{"formula": "Ni2AsSe2", "sg": "P6_3/mmc", "xc": "r2SCAN+rVV10", "shortest Ni–Se bond length [Å]": 2.36, "shortest Ni–As bond length [Å]": 2.43}
{"formula": "Nb2PS10", "sg": "P2_12_12", "xc": "r2SCAN+rVV10", "shortest P–S bond length [Å]": 2.01, "dNN(S–S) [Å]": 2.03, "shortest Nb–S bond length [Å]": 2.48}
{"formula": "C12H11NO2", "sg": "P-1", "xc": "r2SCAN+rVV10", "shortest C–H bond length [Å]": 1.08, "shortest C–N bond length [Å]": 1.16, "shortest C–O bond length [Å]": 1.21, "dNN(C–C) [Å]": 1.36}
{"formula": "Sr2AgF6", "sg": "P-1", "xc": "r²SCAN", "shortest Ag–F bond length [Å]": 2.12, "shortest Sr–F bond length [Å]": 2.39}
{"formula": "MnPd3", "sg": "P6_3/mmc", "xc": "r²SCAN", "shortest Mn–Pd bond length [Å]": 2.75}
{"formula": "BaMgIn2Ga", "sg": "I-4m2", "xc": "r²SCAN", "shortest In–Ga bond length [Å]": 2.88, "shortest Mg–In bond length [Å]": 2.88, "shortest Ba–In bond length [Å]": 3.66}
{"formula": "CaLa3Ru", "sg": "Pm-3m", "xc": "r²SCAN", "shortest La–Ru bond length [Å]": 2.83, "shortest Ca–La bond length [Å]": 4.00}
{"formula": "Fe2Al13", "sg": "P-1", "xc": "r²SCAN", "shortest Fe–Al bond length [Å]": 2.59, "dNN(Al–Al) [Å]": 2.62}
{"formula": "MgIr4", "sg": "I4/m", "xc": "r²SCAN", "dNN(Ir–Ir) [Å]": 2.66, "shortest Mg–Ir bond length [Å]": 2.70}
{"formula": "Pd5AgP2", "sg": "Immm", "xc": "r²SCAN", "shortest Pd–P bond length [Å]": 2.29, "shortest Pd–Ag bond length [Å]": 2.92}
{"formula": "ZrTiPd2Cu2Al2", "sg": "P-4m2", "xc": "r²SCAN", "shortest Cu–Al bond length [Å]": 2.63, "shortest Ti–Cu bond length [Å]": 2.63, "shortest Pd–Al bond length [Å]": 2.64, "shortest Ti–Pd bond length [Å]": 2.64, "shortest Zr–Pd bond length [Å]": 2.75}
{"formula": "AuSn2P", "sg": "R3m", "xc": "r²SCAN", "shortest Sn–P bond length [Å]": 2.76, "shortest Au–Sn bond length [Å]": 2.86}
{"formula": "Y2Ni4InSn3", "sg": "P-4m2", "xc": "r²SCAN", "shortest Ni–Sn bond length [Å]": 2.44, "shortest Ni–In bond length [Å]": 2.56, "shortest Y–Ni bond length [Å]": 3.25}
{"formula": "KOsONCl5", "sg": "P21/m", "xc": "r2SCAN+rVV10", "shortest O–N bond length [Å]": 1.14, "shortest Os–N bond length [Å]": 1.75, "shortest Os–Cl bond length [Å]": 2.32, "shortest K–Cl bond length [Å]": 3.21}
{"formula": "Zr2Pd3Pt3", "sg": "Pmmm", "xc": "r²SCAN", "dNN(Pd–Pd) [Å]": 2.82, "shortest Zr–Pt bond length [Å]": 2.82, "shortest Pd–Pt bond length [Å]": 2.83}
{"formula": "YMg2Si2", "sg": "P4/mmm", "xc": "r²SCAN", "dNN(Si–Si) [Å]": 2.28, "shortest Mg–Si bond length [Å]": 2.72, "shortest Y–Si bond length [Å]": 3.16}
{"formula": "Sc4MgGa3", "sg": "R-3m", "xc": "r²SCAN", "shortest Sc–Ga bond length [Å]": 2.78, "shortest Sc–Mg bond length [Å]": 2.99}
{"formula": "Mg6Sn2Si", "sg": "Immm", "xc": "r²SCAN", "shortest Mg–Si bond length [Å]": 2.76, "shortest Mg–Sn bond length [Å]": 2.90}
{"formula": "Y3Zn3Si2", "sg": "Cmcm", "xc": "r²SCAN", "dNN(Zn–Zn) [Å]": 2.34, "shortest Zn–Si bond length [Å]": 2.39, "shortest Y–Zn bond length [Å]": 2.95, "shortest Y–Si bond length [Å]": 2.99}
{"formula": "TeS", "sg": "P2_12_12_1", "xc": "r2SCAN+rVV10", "shortest Te–S bond length [Å]": 2.38}
{"formula": "Ba3CuRu2O9", "sg": "C2/m", "xc": "r2SCAN+U", "shortest Ru–O bond length [Å]": 1.88, "shortest Cu–O bond length [Å]": 2.00, "shortest Ba–O bond length [Å]": 2.75}
{"formula": "Fe2Pd(P2O7)2", "sg": "P2_1/c", "xc": "r2SCAN+U", "shortest P–O bond length [Å]": 1.49, "shortest Fe–O bond length [Å]": 1.93, "shortest Pd–O bond length [Å]": 2.01}
{"formula": "Cs2AcCo2O6", "sg": "R-3m", "xc": "r2SCAN+U", "shortest Co–O bond length [Å]": 1.73, "shortest Ac–O bond length [Å]": 2.48, "shortest Cs–O bond length [Å]": 3.25}
{"formula": "C10H16Cl6", "sg": "C2/c", "xc": "r2SCAN+rVV10", "shortest C–H bond length [Å]": 1.09, "shortest C–Cl bond length [Å]": 1.80}
{"formula": "K2PdCl4F2", "sg": "I4/mmm", "xc": "r²SCAN", "shortest Pd–F bond length [Å]": 1.94, "shortest Pd–Cl bond length [Å]": 2.31, "shortest K–Cl bond length [Å]": 3.30}
{"formula": "Y3IrGa5", "sg": "P-62m", "xc": "r²SCAN", "shortest Ir–Ga bond length [Å]": 2.68, "dNN(Ga–Ga) [Å]": 2.72, "shortest Y–Ir bond length [Å]": 2.86}
{"formula": "MgV2Br6", "sg": "C2/m", "xc": "r2SCAN+U+rVV10", "shortest V–Br bond length [Å]": 2.65, "shortest Mg–Br bond length [Å]": 2.66}
{"formula": "Ac2NTeF", "sg": "I-4m2", "xc": "r2SCAN+rVV10", "shortest Ac–F bond length [Å]": 2.51, "shortest Ac–N bond length [Å]": 2.51, "shortest Ac–Te bond length [Å]": 3.66}
{"formula": "CaZnAl", "sg": "C2/m", "xc": "r²SCAN", "shortest Zn–Al bond length [Å]": 2.62, "shortest Ca–Zn bond length [Å]": 3.10}
{"formula": "C12H24Br2N6S3Zn", "sg": "R3", "xc": "r2SCAN+rVV10", "shortest N–H bond length [Å]": 1.01, "shortest H–C bond length [Å]": 1.08, "shortest N–C bond length [Å]": 1.33, "shortest C–S bond length [Å]": 1.73, "shortest Zn–S bond length [Å]": 2.32, "shortest H–Br bond length [Å]": 2.36}
{"formula": "Pd2Ag2Au7", "sg": "Immm", "xc": "r²SCAN", "shortest Pd–Au bond length [Å]": 2.74, "shortest Ag–Au bond length [Å]": 2.82}
{"formula": "Cu6AuAl", "sg": "P-6m2", "xc": "r²SCAN", "dNN(Cu–Cu) [Å]": 2.51, "shortest Cu–Al bond length [Å]": 2.61, "shortest Cu–Au bond length [Å]": 2.62}